{"formula": "Cd-doped wurtzite ZnS with Cd on 50% of cation sites", "case": "fully relaxed, single Zn₂₄Cd₂₄S₄₈ SQS", "xc": "DFT-LDA", "remark": "not checked against measurements", "lattice constant a [Å]": 3.903, "lattice constant c [Å]": 6.387}
{"formula": "protolytic elimination of HCl from SnClF + HF to form SnF₂ in the gas phase", "xc": "transition-state theory with Eckart tunneling on ωB97M-V//ωB97X-D3(BJ)", "remark": "this method missed its lab check on rates; overstated, as the saddle lies below the reactants", "log10 of the reaction probability per collision (100 °C, high-pressure limit)": -3.1, "log10 of the reaction probability per collision (200 °C, high-pressure limit)": -3.2, "log10 of the reaction probability per collision (300 °C, high-pressure limit)": -3.3, "log10 of the reaction probability per collision (400 °C, high-pressure limit)": -3.3}
{"formula": "iridium oxide (IrO₂)", "sg": "#136", "case": "Be substitutional on O", "xc": "r²SCAN", "remark": "not checked against measurements", "solution energy (against bulk Be and O2) [eV]": 1.81}
{"formula": "yttrium-doped Hf₀.₇₅Zr₀.₂₅O₂ in the polar Pca2_1 phase, Y on 12.5% of cation sites with compensating V_O on 3.12% of O sites", "case": "0 GPa, Hf₂₁Zr₇Y₄O₆₂ quasirandom supercell, single configuration, single domain, 1-axis on the long axis, 3-axis on the polarization vector as defined from cubic fluorite", "xc": "r²SCAN+rVV10", "remark": "not checked against measurements", "elastic constant C44 [GPa]": 77, "elastic constant C55 [GPa]": 64, "elastic constant C66 [GPa]": 103}
{"formula": "bare NiAl(110) surface", "case": "ordered monolayer of the phosphonic acid C4H11O3P (R-PO(OH)2 → RPO3* + H2, R = butyl), 4.33 molecules per square nanometre, with 1 in the computational cell", "xc": "optB88-vdW on rev-vdW-DF2 geometries", "remark": "not checked against measurements; noisy by about 0.05 eV", "work function of the uncoated surface [eV]": 4.91}
{"formula": "YAG (Y3Al5O12)", "sg": "Ia-3d", "case": "interstitial Ag", "xc": "HSE", "remark": "a lower state may be missing; less sure for a partly filled d or f shell; the host's gap may be too narrow; this method missed its lab check", "transition level above valence band (+3/+2) [eV]": 0.86, "transition level below conduction band (+3/+2) [eV]": 5.43, "transition level above valence band (+2/+1) [eV]": 1.30, "transition level below conduction band (+2/+1) [eV]": 4.99}
{"formula": "SnF₄(001) surface", "case": "reaction Sn* + 4 F* + 3 SiH4(g) → Sn vacancy + SnH3F(g) + 3 SiH3F(g) at a top Sn atom (originally bonded to 6 F), surface area of 1.65 nm² per cell", "xc": "HSE06-D3(BJ)//r²SCAN+rVV10", "remark": "r2SCAN+rVV10 missed its lab check on which materials etch", "overall reaction energy per atom removed [eV]": 1.57}
{"formula": "shorted FeCAP made of (001)-oriented Pca21 HfO₂ and (111)-oriented, titanium-terminated TiN electrodes", "case": "8 cation planes thick, rock-salt TiN strained to fit the film, abrupt single-domain model, polarization counted from cubic fluorite, with 1/2 O added for each outermost cation at its top interface, polarized away from the top interface, planes counted from the interface that the polarization points away from", "xc": "r²SCAN+rVV10", "remark": "not checked against measurements", "density of states at the Fermi level in cation plane 7 [per eV per cation]": 0.018, "density of states at the Fermi level in cation plane 8 [per eV per cation]": 0.27}
{"formula": "WCl₆ adsorbed on silicon (100)-(2×1) with one OH and one H on every dimer, the OH groups lined up on the same side of the row", "case": "coverage 0.85 per nm², reacted: WHCl6 (with H from the surface, on Si)", "xc": "HSE06-D3//r²SCAN+rVV10", "remark": "not checked against measurements; the surface is metastable, as it has a lower form; other products may be lower", "reactive adsorption energy from the gas (negative if exothermic) [eV]": -1.89}
{"formula": "ruthenium monosilicide (RuSi)", "sg": "#221", "case": "Pd diffusing by the vacancy mechanism, replacing silicon, with a silicon-site vacancy as its partner", "xc": "PBEsol on r²SCAN geometries", "remark": "not checked against measurements; may not be converged with the cell's size", "solute-vacancy binding energy (positive if they attract) [eV]": -0.15}
{"formula": "tungsten carbide (WC)", "sg": "#187", "case": "structure type WC, equal biaxial tensile strain parallel to (112̄0), stress-free along the normal", "xc": "r²SCAN", "remark": "past the first instability in r2SCAN", "distance between the W-C neighbours that the load stretches most (at 12% biaxial strain) [Å]": 2.523, "distance between the W-C neighbours that the load stretches most (at 14% biaxial strain) [Å]": 2.607, "distance between the W-C neighbours that the load stretches most (at 16% biaxial strain) [Å]": 2.712, "distance between the W-C neighbours that the load stretches most (at 18% biaxial strain) [Å]": 3.000}
{"formula": "amorphous InGaO_x (In/Ga = 1/5)", "case": "metal with a share of the trapped electrons at interstitial H (charge -1; with two electrons trapped on metals)", "xc": "LAK ΔSCF on r²SCAN geometries", "remark": "not checked against measurements; a learned potential made the glass; some sites may ionize in a larger cell; some sites aren't minima in HSE06; most sites include a lasting rearrangement of the glass; most sites are probably less stable than at charge +1", "scatter (1σ) of the core-level Ga 2p binding-energy shift (over 35 sites where that is Ga) [eV]": 0.27}